Calculations on NaPuH$_{2}$F$_{6}$ (space group P2$_{1}$/c) with r2SCAN+U yield a mean Bader basin volume V$_{Bader}$ of Na of 8.2 Å³, a mean Bader basin volume V$_{Bader}$ of Pu of 18.2 Å³, a mean Bader basin volume V$_{Bader}$ of H of 0.9 Å³ and a mean Bader basin volume V$_{Bader}$ of F of 16.0 Å³.

With r2SCAN+rVV10, we obtain for SnRbCsSe$_{2}$S (space group C2/m) a mean Bader basin volume V$_{Bader}$ of Cs of 40.8 Å³, a mean Bader basin volume V$_{Bader}$ of Rb of 29.4 Å³, a mean Bader basin volume V$_{Bader}$ of Sn of 20.4 Å³, a mean Bader basin volume V$_{Bader}$ of Se of 45.3 Å³ and a mean Bader basin volume V$_{Bader}$ of S of 36.5 Å³.

Calculations on CsNiAsF6 (space group C2) with r2SCAN+U yield a mean Bader basin volume V$_{Bader}$ of Cs of 37.0 Å³, a mean Bader basin volume V$_{Bader}$ of Ni of 9.3 Å³, a mean Bader basin volume V$_{Bader}$ of As of 13.3 Å³ and a mean Bader basin volume V$_{Bader}$ of F of 15.3 Å³.

Calculations on Ca2CrNb2O8 (space group P-1) with r2SCAN+U yield a mean Bader basin volume V$_{Bader}$ of Ca of 11.6 Å³, a mean Bader basin volume V$_{Bader}$ of Cr of 11.6 Å³, a mean Bader basin volume V$_{Bader}$ of Nb of 9.5 Å³ and a mean Bader basin volume V$_{Bader}$ of O of 13.8 Å³.

With r²SCAN, we obtain for V4Cr3Rh (space group P4/mmm) a mean Bader basin volume V$_{Bader}$ of V of 10.9 Å³, a mean Bader basin volume V$_{Bader}$ of Cr of 13.4 Å³ and a mean Bader basin volume V$_{Bader}$ of Rh of 19.5 Å³.

Calculations on SnV$_{2}$Nb (space group P4/mmm) with r²SCAN yield a mean Bader basin volume V$_{Bader}$ of Nb of 17.9 Å³, a mean Bader basin volume V$_{Bader}$ of V of 13.0 Å³ and a mean Bader basin volume V$_{Bader}$ of Sn of 22.3 Å³.

With r²SCAN, we obtain for Fe$_{8}$NbZr$_{3}$ (space group R3m) a mean Bader basin volume V$_{Bader}$ of Zr of 14.2 Å³, a mean Bader basin volume V$_{Bader}$ of Nb of 16.3 Å³ and a mean Bader basin volume V$_{Bader}$ of Fe of 14.5 Å³.

Calculations on Zn$_{5}$Cu$_{5}$Hf$_{2}$ (space group Pmmm) with r²SCAN yield a mean Bader basin volume V$_{Bader}$ of Hf of 15.8 Å³, a mean Bader basin volume V$_{Bader}$ of Cu of 13.8 Å³ and a mean Bader basin volume V$_{Bader}$ of Zn of 13.9 Å³.

With r²SCAN, we obtain for Nb$_{3}$MnMg$_{4}$N$_{8}$ (space group R-3m) a mean Bader basin volume V$_{Bader}$ of Mg of 4.6 Å³, a mean Bader basin volume V$_{Bader}$ of Mn of 8.5 Å³, a mean Bader basin volume V$_{Bader}$ of Nb of 9.9 Å³ and a mean Bader basin volume V$_{Bader}$ of N of 13.6 Å³.

Calculations on Al$_{2}$Sr$_{3}$Si$_{3}$ (space group Cmcm) with r²SCAN yield a mean Bader basin volume V$_{Bader}$ of Sr of 20.8 Å³, a mean Bader basin volume V$_{Bader}$ of Al of 17.4 Å³ and a mean Bader basin volume V$_{Bader}$ of Si of 36.3 Å³.

Calculations on HoCa$_{3}$Sb$_{3}$ (space group Cc) with r2SCAN+rVV10 yield a mean Bader basin volume V$_{Bader}$ of Ca of 15.1 Å³, a mean Bader basin volume V$_{Bader}$ of Ho of 18.9 Å³ and a mean Bader basin volume V$_{Bader}$ of Sb of 46.7 Å³.

With r²SCAN, we obtain for In$_{4}$Au$_{4}$Ba$_{3}$ (space group I-43m) a mean Bader basin volume V$_{Bader}$ of Ba of 30.5 Å³, a mean Bader basin volume V$_{Bader}$ of Au of 34.4 Å³ and a mean Bader basin volume V$_{Bader}$ of In of 24.1 Å³.

Calculations on GaCo$_{4}$La (space group P6/mmm) with r²SCAN yield a mean Bader basin volume V$_{Bader}$ of La of 20.1 Å³, a mean Bader basin volume V$_{Bader}$ of Co of 13.8 Å³ and a mean Bader basin volume V$_{Bader}$ of Ga of 16.3 Å³.

Calculations on Co$_{5}$Ti$_{6}$ (space group Cmmm) with r²SCAN yield a mean Bader basin volume V$_{Bader}$ of Ti of 10.7 Å³ and a mean Bader basin volume V$_{Bader}$ of Co of 18.0 Å³.

With r²SCAN, we obtain for CsNiC$_{2}$N$_{2}$Br (space group I4/mmm) a mean Bader basin volume V$_{Bader}$ of Cs of 38.6 Å³, a mean Bader basin volume V$_{Bader}$ of Ni of 10.1 Å³, a mean Bader basin volume V$_{Bader}$ of C of 11.2 Å³, a mean Bader basin volume V$_{Bader}$ of N of 19.3 Å³ and a mean Bader basin volume V$_{Bader}$ of Br of 36.1 Å³.

Calculations on Hf3ZrZnGa11 (space group P4mm) with r²SCAN yield a mean Bader basin volume V$_{Bader}$ of Hf of 14.8 Å³, a mean Bader basin volume V$_{Bader}$ of Zr of 14.8 Å³, a mean Bader basin volume V$_{Bader}$ of Zn of 15.3 Å³ and a mean Bader basin volume V$_{Bader}$ of Ga of 17.5 Å³.

Calculations on Gd3BS6 (space group Cmc21) with r²SCAN yield a mean Bader basin volume V$_{Bader}$ of Gd of 16.9 Å³, a mean Bader basin volume V$_{Bader}$ of B of 4.2 Å³ and a mean Bader basin volume V$_{Bader}$ of S of 27.7 Å³.

Calculations on V$_{7}$Ge (space group Pm-3) with r²SCAN yield a mean Bader basin volume V$_{Bader}$ of V of 12.6 Å³ and a mean Bader basin volume V$_{Bader}$ of Ge of 18.5 Å³.

Calculations on Zn$_{3}$AgHf$_{2}$ (space group Fmmm) with r²SCAN yield a mean Bader basin volume V$_{Bader}$ of Hf of 15.7 Å³, a mean Bader basin volume V$_{Bader}$ of Ag of 20.8 Å³ and a mean Bader basin volume V$_{Bader}$ of Zn of 16.8 Å³.

With r²SCAN, we obtain for AuYOTe (space group Cmme) a mean Bader basin volume V$_{Bader}$ of Y of 14.1 Å³, a mean Bader basin volume V$_{Bader}$ of Au of 22.1 Å³, a mean Bader basin volume V$_{Bader}$ of O of 13.5 Å³ and a mean Bader basin volume V$_{Bader}$ of Te of 34.2 Å³.

Calculations on Tb2CuB8O16 (space group P21/c, No. 14) with r2SCAN+U yield a mean Bader basin volume V$_{Bader}$ of Tb of 13.5 Å³, a mean Bader basin volume V$_{Bader}$ of Cu of 9.2 Å³, a mean Bader basin volume V$_{Bader}$ of B of 1.4 Å³ and a mean Bader basin volume V$_{Bader}$ of O of 13.6 Å³.

With r2SCAN+rVV10, we obtain for La$_{4}$SrP$_{5}$ (space group Immm) a mean Bader basin volume V$_{Bader}$ of Sr of 19.2 Å³, a mean Bader basin volume V$_{Bader}$ of La of 22.5 Å³ and a mean Bader basin volume V$_{Bader}$ of P of 34.1 Å³.

Calculations on Dy$_{2}$EuS$_{4}$ (space group Pnma) with r²SCAN yield a mean Bader basin volume V$_{Bader}$ of Eu of 20.1 Å³, a mean Bader basin volume V$_{Bader}$ of Dy of 15.6 Å³ and a mean Bader basin volume V$_{Bader}$ of S of 29.1 Å³.

With r2SCAN+rVV10, we obtain for indium(III) telluride (In$_{2}$Te$_{3}$) (space group C2/m) a mean Bader basin volume V$_{Bader}$ of In of 23.5 Å³ and a mean Bader basin volume V$_{Bader}$ of Te of 43.7 Å³.

With r2SCAN+U, we obtain for NpTl$_{2}$F$_{6}$ (space group Cmcm) a mean Bader basin volume V$_{Bader}$ of Tl of 27.5 Å³, a mean Bader basin volume V$_{Bader}$ of Np of 15.2 Å³ and a mean Bader basin volume V$_{Bader}$ of F of 14.5 Å³.

With r²SCAN, we obtain for PtNb$_{4}$Ta$_{5}$ (space group P4/mmm) a mean Bader basin volume V$_{Bader}$ of Ta of 17.6 Å³, a mean Bader basin volume V$_{Bader}$ of Nb of 16.9 Å³ and a mean Bader basin volume V$_{Bader}$ of Pt of 21.3 Å³.

Calculations on YSc4Mg2 (space group Cmmm) with r²SCAN yield a mean Bader basin volume V$_{Bader}$ of Y of 28.2 Å³, a mean Bader basin volume V$_{Bader}$ of Sc of 23.1 Å³ and a mean Bader basin volume V$_{Bader}$ of Mg of 27.3 Å³.

With r²SCAN, we obtain for PtPdTeO$_{6}$ (space group P-31c) a mean Bader basin volume V$_{Bader}$ of Pd of 14.6 Å³, a mean Bader basin volume V$_{Bader}$ of Pt of 12.5 Å³, a mean Bader basin volume V$_{Bader}$ of Te of 8.9 Å³ and a mean Bader basin volume V$_{Bader}$ of O of 11.9 Å³.

With r²SCAN, we obtain for PdAg$_{2}$CaF$_{6}$ (space group C2/m) a mean Bader basin volume V$_{Bader}$ of Ag of 19.1 Å³, a mean Bader basin volume V$_{Bader}$ of Ca of 11.8 Å³, a mean Bader basin volume V$_{Bader}$ of Pd of 16.2 Å³ and a mean Bader basin volume V$_{Bader}$ of F of 13.3 Å³.

With r²SCAN, we obtain for Zn$_{3}$Au$_{5}$Ag (space group P6$_{3}$/mcm) a mean Bader basin volume V$_{Bader}$ of Ag of 16.1 Å³, a mean Bader basin volume V$_{Bader}$ of Au of 19.4 Å³ and a mean Bader basin volume V$_{Bader}$ of Zn of 11.5 Å³.

Calculations on CdPb$_{4}$F$_{10}$ (space group R-3m) with r²SCAN yield a mean Bader basin volume V$_{Bader}$ of Pb of 20.7 Å³, a mean Bader basin volume V$_{Bader}$ of Cd of 14.7 Å³ and a mean Bader basin volume V$_{Bader}$ of F of 14.7 Å³.

Calculations on FeRbSeS (space group C2/m) with r2SCAN+rVV10 yield a mean Bader basin volume V$_{Bader}$ of Rb of 28.4 Å³, a mean Bader basin volume V$_{Bader}$ of Fe of 12.0 Å³, a mean Bader basin volume V$_{Bader}$ of Se of 36.6 Å³ and a mean Bader basin volume V$_{Bader}$ of S of 32.4 Å³.